{"compound": "aqueous oxidation of the Si-C bond of Si(OH)3-CH2SiH3 (a cluster model of SiC or SiCO) by HO2⁻", "system": "multistep oxidation in 1 M etchant with 3 extra explicit solvent waters", "method": "ωB97M-V/SMD//B3LYP-D4", "remark": "this method missed its lab check; probably too high, as this functional overestimates saddles with a long O-O bond", "Gibbs energy of the second transition state relative to the separated reactants (C-O forms, Si-C breaks, O-O breaks and H transfer, 25 °C) [kJ/mol]": 114.7}
{"compound": "HF-induced splitting of Ge(OH)₃-OGe(OH)₃ (GeO₂ model cluster) at its Ge–O bond under aqueous conditions", "system": "3 extra explicit H2O, [etchant] = 1 M, associative pathway", "method": "LC-ωPBE-D3(BJ)/SMD//B3LYP-D4", "remark": "this method missed its lab check; in ωB97M-V/SMD it lies below a neighboring minimum, so is no barrier from that side", "Gibbs free energy change from the isolated reactants to the second transition state (hydrogen transfer) at 25 °C [kJ/mol]": 16.9}
{"compound": "Si–N bond cleavage by aqueous HF₂⁻ in the silicon nitride cluster model Si(NH₂)₂(OH)-NHSiH₃", "system": "3 extra explicit H2O, [etchant] = 1 M, associative pathway", "method": "PBE0-D3(BJ)/SMD//B3LYP-D4", "remark": "this method missed its lab check; in ωB97M-V/SMD it lies below a neighboring minimum, so is no barrier from that side", "Gibbs free energy change from the isolated reactants to the second transition state (hydrogen transfer) at 25 °C [kJ/mol]": 36.0, "Gibbs free energy change at 25 °C from the isolated reactants to the third transition state (transfer of hydrogen) [kJ/mol]": 38.3, "G(TS4) − G(separated reactants) for Si-N cleavage at 25 °C [kJ/mol]": 10.3}
{"compound": "Si–Ge bond cleavage in SiH₂(OH)-Ge(GeH₃)₃ (a cluster model of SiGe) by HF₂⁻ in aqueous solution", "system": "3 extra explicit H2O, [etchant] = 1 M, associative pathway", "method": "LC-ωPBE-D3(BJ)/SMD//B3LYP-D4", "remark": "this method missed its lab check; in ωB97M-V/SMD it lies below a neighboring minimum, so is no barrier from that side; the vibrations don't confirm a saddle", "Gibbs free energy of TS2 (Si–Ge bond cleavage) relative to the separated reactants at 25 °C [kJ/mol]": 61.2}
{"compound": "the aqueous cleavage of the Si-Si bond of SiF-Si at a corner of a ten-atom cage cut from silicon and capped with H, as on a (111) face (a cluster model of silicon) by F⁻", "system": "3 further explicit waters, etchant at 1 mol/L, associative path", "method": "r2SCAN-D4/SMD//B3LYP-D4", "remark": "this method missed its lab check; no saddle was found, so a constrained structure stands in for it", "ΔG(TS2, Si–Si cleavage) vs. separated reactants at 25 °C [kJ/mol]": 72.7, "Gibbs energy of the third activated complex (Si-O bond forming) minus the summed Gibbs energies of the individual reactants at 25 °C [kJ/mol]": 78.5}
{"compound": "aqueous-phase reaction SiH(GeH₃)₂-SiH₃ + H2O (Si–Si cleavage, SiGe cluster model)", "system": "direct pathway with no adduct intermediate, in pure water, 3 extra water molecules treated explicitly", "method": "LC-ωPBE-D3(BJ)/SMD//B3LYP-D4", "remark": "this method missed its lab check; in ωB97M-V/SMD it lies below a neighboring minimum, so is no barrier from that side", "ΔG(TS2, 3 H transfers) vs. separated reactants at 25 °C [kJ/mol]": 137.9}
{"compound": "aqueous-phase oxidation of In(OH)₂(H₂O)-SbH₂ (a model cluster for InSb) with H₂O₂ at the In-Sb bond", "system": "multistep oxidation in 1 M etchant with 3 extra explicit solvent waters", "method": "ωB97M-V/C-PCM//B3LYP-D4", "remark": "this method missed its lab check; probably too high, as this functional overestimates saddles with a long O-O bond; includes the metal's uptake of water; the metal may hold too few waters", "ΔG(isolated reactants → TS2) at 25 °C (Sb-O formation, In-Sb and O-O cleavage and H transfer in TS2) [kJ/mol]": 99.4}
{"compound": "aqueous cleavage of the Sn-O bond of Sn(CH3)(OH)2-OSn(OH)2CH3 (a cluster model of a tin-oxo resist) by H2PO4⁻", "system": "3 additional explicit waters, etchant concentration 1 mol/L, via initial coordination of the entering group to the metal", "method": "ωB97M-V/C-PCM//B3LYP-D4", "remark": "this method missed its lab check; in ωB97M-V/SMD it lies below a neighboring minimum, so is no barrier from that side; includes the metal's uptake of water; the metal may hold too few waters; forms with a further bridge, which can be much lower, were left out", "Gibbs free energy change from the isolated reactants to the second transition state (hydrogen transfer) at 25 °C [kJ/mol]": -44.7}